Computed values

V_Si near the interface of SiO2 on a strain-relaxed Si0.75Ge0.25(001) substrate (1.2 Å into the Si0.75Ge0.25 from interface 1, at a site bonded to 1 Ge + 1 O + 2 Si, Fermi level at the VBM of Si0.75Ge0.25, against Si) was studied in HISS (remark: one site in one model; includes a wider rearrangement of the stack; its rebonding leaves an atom further out short of a bond; not checked against measurements), where its E^f (q = 0) equals 3.02 eV.
Within DD-PBE0 on HSE06 geometries, Zn on Ti's site in anatase TiO2 (I41/amd) (charge -1, spin 1/2, about C2v symmetry) (remark: this charge is never the stable one) is found to have an integrated spin density summed over all O sites of 1.05 electrons, an integrated spin density summed over all Ti sites of -0.06 electrons and an integrated spin density summed over all Zn sites of 0.00 electrons.
An ordered monolayer of the alcohol C10H5F17O (R-OH → RO* + H*, R = 1H,1H,2H,2H-perfluorodecyl, H* on a surface anion) on pristine α-Al2O3(1-102) (molecular coverage 3.08 nm⁻², 3 per periodic cell) was studied in rev-vdW-DF2, where its tail gauche bond count equals 1 per cell, its mean count of surface attachment bonds equals 1.33 per molecule, its mean molecule–substrate oxygen–aluminum bond distance equals 1.79 Å and its distance from the adsorbed molecule's F to the surface Al it is bonded to equals 2.06 Å.
a vacancy on the Si site near the interface of HfO2/SiO2 on Si0.75Ge0.25(001) pseudomorphic to Si (3.1 Å into Si0.75Ge0.25 from interface 1 (top (001) face of Si0.75Ge0.25, in contact with SiO2)) was studied in r²SCAN (remark: one site in one model; a metastable level in HSE06; a nearby site is lower; a lower state of another sort isn't counted; the same calculation in HSE06 missed its lab check), where its energy of the 0/-1 transition level relative to the valence-band edge of Si0.75Ge0.25 equals 0.22 eV.
Within rev-vdW-DF2, the band of the bend of OH bonded to Si (mixed with the torsion of OH bonded to Si; the lower in wavenumber of 2 such; one mode per cell) at the reacting site after the step O-HfI3* + NH3 → O-HfI2(NH2)* + HI (earlier: HfI4 binds at O-H and loses I as HI) on OH-terminated α-cristobalite SiO2(101) with 4.9 single Si-OH groups per nm² (1.6 nm² surface cell) (remark: such values missed their lab check in r2SCAN+rVV10; the product may have lower forms) is found to have a harmonic frequency ω of 848 cm-1.
perovskite BaTiO3 with 2 K for Ba and 1 O vacancy per 8 formula units (most favorable arrangement found, cell and ions relaxed, space group Cm (No. 8), referred to pseudo-cubic axes a ≤ b ≤ c) was studied in LDA (remark: the same calculation in r2SCAN+rVV10 missed its lab check; the cell is polar, so this may be a frozen ferroelectric's response), where its wavenumber of the soft transverse optical phonon polarised along a equals 161 cm-1, its soft-mode frequency along the b axis equals 161 cm-1, its soft TO mode frequency for E ∥ c equals 166 cm-1, its proportion of the ionic dielectric response along a arising from the soft phonon equals 0.23, its soft-mode share of the b-axis lattice permittivity equals 0.23 and its fraction of the c-axis ionic permittivity due to the soft mode equals 0.12.
The reaction Pb* + 2 F* + H2(g) → Pb vacancy + PbHF(g) + HF(g) at a top Pb atom (originally bonded to 7 F) on β-PbF2(111) (1.35 nm² cell) was studied in r²SCAN+rVV10 (remark: this method missed its lab check on which materials etch; may include a rearrangement of the surface; the vacancy's form may be peculiar to r2SCAN+rVV10), where its overall reaction energy per atom removed equals 4.10 eV.
Within r²SCAN+rVV10, SiH2Cl2 adsorption on GaAs(110) bearing Ga–OH and As–H terminations, one per top atom (coverage 0.74 per nm², reacted: split into SiOH3Cl (with OH from the surface, unbound) and Cl (on Ga), 1 Si-Cl bond opened) (remark: not checked against measurements; the surface is metastable, as it has a lower form; other products may be lower) is found to have an E_ads for reactive adsorption from the gas phase (negative if exothermic) of -1.71 eV.
As incorporated on the Zn sublattice (As_Zn) in cubic ZnS was studied in HSE06, where its shortest As–S separation, defect charge +3 equals 2.21 Å, its As off-site displacement, q = +3 equals 0.00 Å, its shortest As–S separation, defect charge +2 equals 2.32 Å, its As off-site displacement, q = +2 equals 0.04 Å, its shortest As–S separation, defect charge +1 equals 2.37 Å and its As off-site displacement, q = +1 equals 0.15 Å.
Within ωB97X-D3(BJ), the pre-reactive complex for the protonolysis reaction In(CH3)3 + PH3 → In(CH3)2(PH2) + CH4 in the gas phase (multiplicity: singlet) is found to have a S_rel (298 K, 1 bar, separated reactants as zero) of -141.8 J/(mol K) and a q_Hirshfeld (first reactant fragment) of -0.22 e.
Within DD-r²SCAN, B on Si's site next to Hf on Si's site in beta-Si3N4 (P63/m) (in its lowest form at each charge) (remark: the supercell may bias an open shell's anisotropy; not checked against measurements) is found to have a lowest principal value of the force dipole tensor at defect charge q = 0 (positive when it dilates the crystal) of 1.2 eV, a P2 (q = 0), elastic dipole tensor eigenvalue with P1 ≤ P2 ≤ P3 (positive for expansion) of 5.4 eV and a P1 in the 0 charge state (elastic dipole principal values ordered P1 ≥ P2 ≥ P3, positive for dilatation of the crystal) of 15.6 eV.
Within HSE06, a V_As–F complex near the interface of Al2O3 with In-terminated InAs(001) (2.0 Å beneath interface 1 in InAs, upper cation-terminated (001) InAs–Al2O3 interface) (remark: one site in one model; its depth differs with its charge; this method missed its lab check) is found to have an isotropic hyperfine coupling constant A_iso of the 115In nucleus with the most spin density, charge state +1 of 7832.8 MHz.
Within rev-vdW-DF2//r²SCAN+rVV10, initially bare Au(100), after adsorbing 8.9 Cl per nm² (1.34 nm² cell) (remark: a rebuilt layer, which a real surface needn't reach; r2SCAN+rVV10 missed its lab check on level shifts) is found to have a work function Φ of 6.81 eV and a Φ(modified) − Φ(unmodified) of 1.51 eV.
A Ga atom (with a share of the trapped electrons; neighbours O at 1.94, 1.96 and 1.99 Å; nearest metal Zn at 2.49 Å; 2.6 Å from the defect) at interstitial H (charge -1; as a hydroxyl; nearest metals Ga at 2.4 Å, Ga at 2.5 Å, Ga at 2.5 Å, Ga at 2.6 Å and Zn at 2.6 Å) in amorphous oxide of Ga and Zn in the atomic ratio 5:1 was studied in LAK on r²SCAN geometries (remark: such values missed their lab check; a learned potential made the glass; metals trap two of the electrons; includes a lasting rearrangement of the glass), where its nuclear quadrupole coupling constant C_Q of ⁷¹Ga equals -29.7 MHz and its EFG tensor asymmetry equals 0.26.
Within HSE06, Al on Zr's site next to Ga on Hf's site in HfZrO4 (Pc) (polar orthorhombic phase, Hf and Zr in alternate (001) planes, charge -1, spin 1/2, about C1 symmetry, nucleus: O with 1 Zr at 2.02 Å and 2 Hf at 2.02 to 2.11 Å, 2.82 Å from the atom with the most spin) (remark: this charge is never the stable one) is found to have an isotropic hyperfine parameter a for ¹⁷O of -3.44 MHz, an anisotropic part b of the ¹⁷O hyperfine interaction (A∥ = a_iso + 2b) of -2.98 MHz, a ¹⁷O quadrupole coupling constant of -1.03 MHz, an asymmetry parameter of the electric-field-gradient (EFG) tensor of 0.83, a Voronoi atomic spin population ρ of 0.015 electrons and a s-orbital spin population in the atom's PAW sphere of 0.001 electrons.
Within PBEsol ΔSCF on r²SCAN+rVV10 geometries, a C atom (in C16H40N4Ta, which has no bond to the surface; bonded to 3 H and C; one of 9 alike) of reacted Ta(NtBu)(NEt2)3 (turned into C16H40N4Ta (with H from the slab, with no bond to the surface)) on Ru(0001) surface with a monolayer of hydrogen adsorbed at fcc hollow sites (adsorbate coverage of 0.63 per nm²) (remark: its lab check passed, but had no case like this; other products may be lower; the hole is probably overscreened in this small cell) is found to have a C 1s BE (vs. EF, one-point calibration to experiment) of 285.37 eV.
the aqueous cleavage of the B-N bond of B(NH2)2-NHB(NH2)2 (a cluster model of boron nitride) by water, assisted by H3PO4 (3 extra explicit H2O, [etchant] = 1 M, associative pathway) was studied in ωB97M-V/SMD//B3LYP-D4 (remark: this method missed its lab check), where its Eel(INT3, adduct) − Eel(separated reactants) equals -143.0 kJ mol⁻¹, its TS4 (3-fold H transfer) ΔEel vs. infinitely separated reactants equals -63.5 kJ mol⁻¹, its electronic energy of INT4 (adduct) relative to the separated reactants equals -121.7 kJ mol⁻¹, its Eel(TS5, B–N cleavage) − Eel(separated reactants) equals -74.6 kJ mol⁻¹ and its electronic energy change from the isolated reactants to the product complex equals -164.5 kJ mol⁻¹.
Within PBEsol, the band of the C-C stretch of CH3 bonded to C (mixed with the N-C stretch of CH2 bonded to C and N; rock of CH3 bonded to C; the lower in wavenumber of 2 such; 3 modes per cell) at the reacting site after the step N-H* + Hf(NEtMe)4 → N-Hf(NEtMe)3* + HNEtMe on (10-10) surface of AlN with one NH2 group bonded to each outermost aluminum and one hydrogen atom to each outermost nitrogen (0.9 nm² surface cell) (remark: not checked against measurements; the product may have lower forms) is found to have an absolute IR intensity A per cell (E-field perpendicular to the surface) of 1.9 km/mol.
La incorporated on the Ir sublattice (La_Ir) in IrSi (Pnma) was studied in r²SCAN, where its q_Bader(La) equals 1.49 e, its atomic magnetic moment of lanthanum equals 0 μ_B, its V_rel equals 25.2 Å3, its nearest La–Ir separation equals 2.68 Å and its nearest La–Si separation equals 2.98 Å.
Within HSE06 ΔSCF on r²SCAN geometries, a hydroxyl's O at interstitial H (charge +1) in a-InGaZnO4 (low density, 4.75 g/cc) (remark: a learned potential made the glass; without the cell's charged background, about 0.2 eV higher per unit of positive charge; some sites aren't minima in HSE06; some sites include a lasting rearrangement of the glass) is found to have an average O 1s binding energy shift of the 4 O atoms coordinated by 1 In, 1 Ga and 1 Zn, with respect to the O average in the defect-free film of 1.88 eV.
One excess Lu atom in Al3Lu (Pm-3m) (kick-out configuration on an Al site) was studied in r²SCAN + defect scattering theory (remark: not checked against measurements; less reliable, as a host atom has left its site; another form may be the real one), where its residual resistivity increase per at.% of defects, dilute limit equals 28.8 μΩ cm per at.%.
Y diffusion via vacancies in HfB2 (P6/mmm) (replacing hafnium, with a hafnium-site vacancy as its partner) was studied in r²SCAN, where its Bader charge of Y in the lowest-energy configuration equals 1.53 e, its magnetic moment of Y in the lowest-energy state equals 0 μ_B, its defect-induced volume change upon relaxation, lowest-energy state equals 2.6 Å3, its minimum Y-B distance in the ground state equals 2.54 Å and its minimum Y-Hf distance in the ground state equals 3.14 Å.
Within r²SCAN with semicore states, an In atom (bonded to 5 O at 2.07 to 2.17 Å) (the lower in coupling of 2 such) in a-In–Ga–Zn–O with cation ratio In:Ga:Zn = 2:3:1 (no defects, quench #5) (remark: such values missed their lab check, which had only other elements; a learned potential made the glass; the sign means little, as η is near 1) is found to have a ¹¹⁵In C_Q of 172 MHz.
the pre-reactive complex for gas-phase ligand exchange between SiHCl(CH3)2 and Al(CH3)3 to form SiH(CH3)3 and Al(CH3)2Cl (multiplicity: singlet) was studied in r²SCAN-D4//ωB97X-D3(BJ) (remark: not checked against measurements), where its ΔH_298 with respect to the isolated reactants equals -33.1 kJ mol⁻¹.